At the r2SCAN+rVV10 level, I2Tl(10-2) surface (P2_1/c) shows a surface energy of 0.17 J/m2.
At the r2SCAN level, InNb3S6(0001) surface (P6_322) shows a work function of 4.72 eV.
At the HSE06 level, ISW (F-43m) shows a calculated least direct gap of 2.01 eV.
At the r2SCAN level, CuFeLiS4Sn (Pm) shows a shear modulus of 16 GPa and a Young's modulus of 42 GPa.
At the r2SCAN level, LaY2Pt3Sb3 (P3m1) shows a calculated band gap of 0.37 eV.
According to r2SCAN, BaO6RbTaTi (P6_3/mmc) has an electronic permittivity of 4.91, a lowest optical vibration at Γ of -130 cm⁻¹ and a highest vibration at Γ, with the longitudinal shift of 842 cm⁻¹.
At the r2SCAN level, Rh2Si (Fm-3m) shows a root-mean-square Fermi velocity of 7.86 10⁵ m/s.
According to r2SCAN, Ni3PtZn4 (P4/mmm) has a phonon-limited resistivity at 300 K along the best direction in r2SCAN of 3.62 μΩ cm, a ratio of the highest to the lowest resistivity by direction in r2SCAN of 1.39, a phonon-limited resistivity at 77 K by Ziman's formula in r2SCAN of 0.75 μΩ cm, a rise of the phonon-limited resistivity with temperature at 300 K in r2SCAN of 0.358 % per K, a Drude lifetime of the electrons at 300 K of 29.9 fs and a plasma energy in r2SCAN of 6.07 eV.
At the HSE06+D3 level, CdGa2P4Sn (Pc) shows a net moment of 0.00 μB/atom.
At the r2SCAN+rVV10 level, AlP(100) surface (P4_2/mnm) shows an ionization energy of 5.98 eV.
According to r2SCAN, CsF6Ga2 (Fd-3m) has a density of 4.40 g/cm³, a cohesive energy of 4.02 eV/atom and a states at Fermi level of 0.029 per eV per atom.
At the r2SCAN+rVV10 level, Bi4InSb3Sn4 (P3m1) shows an energy of formation of 0.01 eV/atom.
According to Boltzmann equation in r2SCAN, Cu2NiO8V2 (P2_1/c) (temperature: 300) has a mean width of the phonons, as a share of their frequency, in r2SCAN at 300 K of 2.2 % and a share of the lattice thermal conductivity that is tunnelling between modes at 300 K by the Boltzmann equation in r2SCAN of 8.40 %.
According to r2SCAN+rVV10, FeSiW (F-43m) has a bulk modulus of 256 GPa.
According to r2SCAN+U, FeMg3O4 (Pm-3m) has a shear modulus of 84 GPa and a Young's modulus of 217 GPa.
At the r2SCAN+rVV10, from the optical spectrum level, NdHf3S6 (I41/amd) shows a plasma energy of the free electrons of 2.50 eV.
According to PBEsol, GaHfIr2 (Fm-3m) (remark: the magnetic order is undecided) has a largest atomic moment of 0.13 μB, a magnetisation of 0.05 T, a size of the spin polarisation at Fermi level of 3 % and a lead of parallel spins over the best other order of 1 meV per magnetic atom.
According to HSE06, Cu2SSe3SiZn (Cm) has a calculated band gap of 1.78 eV.
According to r2SCAN, AlLu3O9SiSr (P2_1/c) (temperature: 300) has a share of the heat-carrying phonons' scattering that is by four-phonon collisions at 300 K by the Boltzmann equation in r2SCAN of 16.0 % and a free path beyond which half of the heat is carried at 300 K by the Boltzmann equation in r2SCAN of 32.5 nm.
According to r2SCAN, Re2Zr13 (I4/m) has a volume of 21.9 Å³/atom.
At the r2SCAN+rVV10 level, BiSc2Te(10-10) surface (P-6m2) shows a surface energy of 0.93 J/m2.
According to r2SCAN, CaWO4 (C2/m) has a net moment of 0.00 μB/atom.
At the PBEsol+DMFT at 600 K with a fixed double counting, paramagnetic, with an assumed rate for phonons level, FeMnSi2 (P2_1) (double counting: fixed, bands: pbesol, kelvin: 600) shows a paramagnet's resistivity at 600 K by DMFT of 219 μΩ cm and a paramagnet's Seebeck coefficient at 600 K by DMFT of 13 μV/K.
According to r2SCAN, NiTiZn2 (Fm-3m) has a calculated band gap of 0.00 eV.
According to r2SCAN, Li3O12Sm3Te2(100) surface (Ia-3d) (remark: may be polar) has a surface energy of 1.67 J/m2.
According to r2SCAN+rVV10, Be6PdPtTe8 (Pmm2) has a net moment of 0.00 μB/atom.
According to r2SCAN, OSrTe2Zn2 (R3m) has a net moment of 0.00 μB/atom.
At the r2SCAN+U level, CrO6TeY (P-31c) shows a volume of 12.3 Å³/atom.
At the r2SCAN+rVV10 level, GeRhV(210) surface (F-43m) shows a work function of 4.37 eV.
At the DD-RSH-CAM level, O4SiTi (Cmc2_1) shows a calculated excess of the least direct gap over the band gap by DD-RSH-CAM of 0.20 eV.
According to r2SCAN, AsCuGa2S2 (I-4m2) has a volume of 20.0 Å³/atom.
According to r2SCAN, FeGdNi2 (Cm) has an energy of formation of -0.24 eV/atom.